B2 AlRh by PBEsol+DMFT -> largest lasting moment of a d shell in the paramagnet 0.043 μB, largest instantaneous moment of a d shell 1.119 μB, mass enhancement of the quasiparticles 1.071
FeMo₂Ta₃ (P4/mmm, tetragonal) by PBEsol+DMFT -> largest lasting moment of a d shell in the paramagnet 0.529 μB, largest instantaneous moment of a d shell 1.831 μB, mass enhancement of the quasiparticles 1.368
Ni₃Pd₅ (P4/mmm, tetragonal), Ni-site Ag (Ag_Ni) (site 1 of 2), 16.7% Ag by PBEsol+DMFT -> largest lasting moment of a d shell in the paramagnet 0.851 μB, largest instantaneous moment of a d shell 1.062 μB
NbZr₂Si₂ (P4/mbm, tetragonal), Nb-site W (W_Nb), 1 in 6 by PBEsol+DMFT -> largest lasting moment of a d shell in the paramagnet 0.101 μB, largest instantaneous moment of a d shell 1.745 μB
V2MoFe (P4/mmm), Ni substituting for Fe, 1 in 8 by PBEsol+DMFT (remark: doubtful: the result may owe much to the strain of another method's geometry) -> largest lasting moment of a d shell in the paramagnet 0.558 μB, largest instantaneous moment of a d shell 1.881 μB
NbO (Pm3̄m, cubic), Nb-site Sc (Sc_Nb), 1 in 12 by PBEsol+DMFT -> largest lasting moment of a d shell in the paramagnet 0.112 μB, largest instantaneous moment of a d shell 1.578 μB
MnCo2Se6 (C2/m), sheet, 1 layer by PBEsol+DMFT -> largest lasting moment of a d shell in the paramagnet 3.026 μB, largest instantaneous moment of a d shell 3.286 μB
Pt₃Co (Pm3̄m, cubic), Co-site Pd (Pd_Co), 1 in 8 by PBEsol+DMFT -> largest lasting moment of a d shell in the paramagnet 1.814 μB, largest instantaneous moment of a d shell 1.985 μB
VHf₃S₄Se₄ (Pm, monoclinic), Se-site P (P_Se) (site 3 of 4), 25% P by PBEsol+DMFT -> largest lasting moment of a d shell in the paramagnet 0.379 μB, largest instantaneous moment of a d shell 1.805 μB
Ni₂PtCoFe₂ (P4mm, tetragonal) by PBEsol+DMFT -> largest lasting moment of a d shell in the paramagnet 2.357 μB, largest instantaneous moment of a d shell 2.669 μB
stannite SnCdCu₂Te₄, Cu-site Mo (Mo_Cu), 1 in 8 by PBEsol+DMFT -> largest lasting moment of a d shell in the paramagnet 1.024 μB, largest instantaneous moment of a d shell 1.982 μB
NiCoRu₂(112̄0) (R3̄m, rhombohedral), 3.9 Å film by PBEsol+DMFT -> largest lasting moment of a d shell in the paramagnet 1.000 μB, largest instantaneous moment of a d shell 1.725 μB, mass enhancement of the quasiparticles 2.047
NiBa₂O₄ (I4/mmm, tetragonal) by PBEsol+DMFT -> largest lasting moment of a d shell in the paramagnet 0.175 μB, largest instantaneous moment of a d shell 1.237 μB
SnNi₇ (P6̄m2, hexagonal), Ni-site Pt (Pt_Ni) (site 1 of 3), 1 in 21 by PBEsol+DMFT -> largest lasting moment of a d shell in the paramagnet 0.346 μB, largest instantaneous moment of a d shell 1.049 μB
NiNbSi₂ (P4/nmm, tetragonal) by PBEsol+DMFT -> largest lasting moment of a d shell in the paramagnet 0.146 μB, largest instantaneous moment of a d shell 1.719 μB, mass enhancement of the quasiparticles 1.304
Heusler AlTiZr₂(110), 7.2 Å film by PBEsol+DMFT -> largest lasting moment of a d shell in the paramagnet 1.227 μB, largest instantaneous moment of a d shell 1.950 μB, mass enhancement of the quasiparticles 1.662
Fe4GaAl5 (P4/mmm), (110) surface, 8.2 Å film by PBEsol+DMFT -> largest lasting moment of a d shell in the paramagnet 1.729 μB, largest instantaneous moment of a d shell 2.214 μB, mass enhancement of the quasiparticles 2.825
Ti₂LaBa₂O₇ (I4/mmm, tetragonal) by PBEsol+DMFT -> largest lasting moment of a d shell in the paramagnet 0.225 μB, largest instantaneous moment of a d shell 1.253 μB
L12 Pt₃V by PBEsol+DMFT -> largest lasting moment of a d shell in the paramagnet 1.352 μB, largest instantaneous moment of a d shell 2.214 μB
Al₅IrFe₄(110) (P4/mmm, tetragonal), 8.2 Å film by PBEsol+DMFT -> largest lasting moment of a d shell in the paramagnet 1.668 μB, largest instantaneous moment of a d shell 2.190 μB, mass enhancement of the quasiparticles 2.995
Zn₃Fe₂V (P4/mmm, tetragonal) by PBEsol+DMFT -> largest lasting moment of a d shell in the paramagnet 1.928 μB, largest instantaneous moment of a d shell 2.351 μB
AgGeSiP₃ (Cm, monoclinic), Ge-site Fe (Fe_Ge), 16.7% Fe by PBEsol+DMFT -> largest lasting moment of a d shell in the paramagnet 0.932 μB, largest instantaneous moment of a d shell 1.788 μB
NiZr₂LaN₄ (Cmcm, orthorhombic), Ni-site Zn (Zn_Ni), 1 in 4 by PBEsol+DMFT -> largest lasting moment of a d shell in the paramagnet 0.678 μB, largest instantaneous moment of a d shell 1.138 μB
Zr2VMnGe2 (P-4m2), (001) surface, 14.1 Å film by PBEsol+DMFT -> largest lasting moment of a d shell in the paramagnet 1.529 μB, largest instantaneous moment of a d shell 2.458 μB, mass enhancement of the quasiparticles 1.805